Simulation summary

Q: What does LDA + Landauer transport give for Co at the Σ9 symmetric tilt GB in fcc Ir with boundary plane (221) and tilt axis [11̄0] (taking the place of iridium atoms, 4.51 solute atoms per square nanometre) (remark: the same calculation in r2SCAN missed its lab check on pure metals' clean boundaries; the functionals differ widely on the added resistance; what a magnetic solute adds depends strongly on the functional; may not be converged)?
A: The specific resistance added to the clean boundary's is 0.107 fΩ m², the specific resistance is 0.713 fΩ m², the mean electron reflection probability is 58.6 % and the Landauer conductance per area is 0.8220 ×10¹⁵ S/m².

Q: What does PBEsol + Landauer transport give for Ru substituting for Co at the Σ3 (112)[11̄0] symmetric tilt grain boundary of fluorite CoSi₂ (segregant areal density 0.96 nm^-2) (remark: the same calculation in r2SCAN missed its lab check on pure metals' clean boundaries; may not be converged)?
A: The specific resistance added to the clean boundary's is 0.11 fΩ m², the specific resistance is 1.71 fΩ m², the mean electron reflection probability is 58.3 % and the Landauer conductance per area is 0.3409 ×10¹⁵ S/m².